{"formula": "ordered NaTa₀.₅Nb₀.₅O₃", "sg": "P4/mmm", "case": "+1.2% uniaxial deformation along [110]", "xc": "DFT-LDA", "average transverse strain [%]": -0.366}
{"formula": "WMo2S6", "sg": "P3m1", "case": "-1% uniaxial strain along [11-20]", "xc": "PBE+D3(BJ)", "average transverse strain [%]": 0.213}
{"formula": "VTa₅N₆", "sg": "P6̄", "case": "+1% uniaxial deformation along [11̄00]", "xc": "r2SCAN meta-GGA", "average transverse strain [%]": -0.251}
{"formula": "MnFe2Ni2", "sg": "I4mm", "case": "+1% uniaxial strain along [001]", "xc": "GGA-PBE", "average transverse strain [%]": -0.343}
{"formula": "stannite GaZn₂CuS₄", "case": "-0.75% uniaxial deformation along [001]", "xc": "GGA-PBEsol", "average transverse strain [%]": 0.285}
{"formula": "RhCo3", "sg": "P-6m2", "case": "+2.4% uniaxial strain along [0001]", "xc": "GGA-PBEsol", "average transverse strain [%]": -0.505}
{"formula": "Cu₃Co₃V₂", "sg": "C2/m", "case": "-3% uniaxial deformation along [001]", "xc": "GGA-PBEsol", "remark": "doubtful", "average transverse strain [%]": 1.182}
{"formula": "WVS3Se", "sg": "P3m1", "case": "+1% uniaxial strain along [11-20]", "xc": "PBE+D3(BJ)", "average transverse strain [%]": -0.187}
{"formula": "In₂CaSi₂", "sg": "P4mm", "case": "+1% uniaxial deformation along [001]", "xc": "GGA-PBEsol", "average transverse strain [%]": -0.186}
{"formula": "Nb₂Ti₃CN₄", "sg": "R3m", "case": "+2% uniaxial deformation along [0001]", "xc": "GGA-PBEsol", "average transverse strain [%]": -0.576}
{"formula": "ordered MoSe₀.₅Te₁.₅", "sg": "P3m1", "case": "-1% uniaxial deformation along [112̄0]", "xc": "PBE+D3(BJ)", "average transverse strain [%]": 0.191}
{"formula": "NbHf₂N₃", "sg": "P3̄m1", "case": "+3% uniaxial deformation along [0001]", "xc": "GGA-PBEsol", "average transverse strain [%]": -0.927}
{"formula": "InMg₅", "sg": "P6̄2m", "case": "-1.5% uniaxial deformation along [0001]", "xc": "GGA-PBE", "average transverse strain [%]": 0.459}
{"formula": "RuZrSr₂O₆", "sg": "I4/m", "case": "+1% uniaxial deformation along [001]", "xc": "GGA-PBE", "average transverse strain [%]": -0.270}
{"formula": "CoNi₂GeAl₂", "sg": "P4mm", "case": "+2.4% uniaxial deformation along [110]", "xc": "GGA-PBE", "average transverse strain [%]": -0.754}
{"formula": "WN2", "sg": "P63/mmc", "case": "+1.2% uniaxial strain along [0001]", "xc": "GGA-PBE", "average transverse strain [%]": -0.305}
{"formula": "ordered Ba₀.₅Sr₀.₅PtAs", "sg": "P3̄m1", "case": "-1% uniaxial deformation along [112̄0]", "xc": "GGA-PBEsol", "average transverse strain [%]": 0.366}
{"formula": "SrCaCu2Sb2", "sg": "P-3m1", "case": "+2% uniaxial strain along [0001]", "xc": "GGA-PBE", "average transverse strain [%]": -0.317}
{"formula": "ZnGaInO₄", "sg": "R3m", "case": "-1.5% uniaxial deformation along [0001]", "xc": "GGA-PBEsol", "average transverse strain [%]": 0.505}
{"formula": "tetragonal SnK₂Cl₆", "case": "+1.5% uniaxial deformation along [001]", "xc": "r2SCAN meta-GGA", "average transverse strain [%]": -0.506}
{"formula": "Pt₂Cu₃La", "sg": "P6/mmm", "case": "+1.6% uniaxial deformation along [11̄00]", "xc": "r2SCAN meta-GGA", "average transverse strain [%]": -0.516}
{"formula": "ZrO₂", "sg": "P4₂/nmc", "case": "+3% uniaxial deformation along [110]", "xc": "GGA-PBEsol", "average transverse strain [%]": -0.532}
{"formula": "tetragonal TiBaO₃", "sg": "P4mm", "case": "-4.5% uniaxial deformation along [001]", "xc": "GGA-PBE", "average transverse strain [%]": 1.019}
{"formula": "AgYGe", "sg": "P6̄2m", "case": "-1% uniaxial deformation along [112̄0]", "xc": "r2SCAN meta-GGA", "average transverse strain [%]": 0.257}